First-principles data

When AgRh (Pm-3m, no. 221) is calculated with TPSS, the average DOS within approximately ±0.2 eV of the Fermi level is 0.992 states/eV per atom, the mean Fermi velocity ⟨vF⟩ is 3.850 10⁵ m/s, the spin polarisation near the Fermi level is -67.44 % and the maximum site-projected spin moment is 1.034 μB.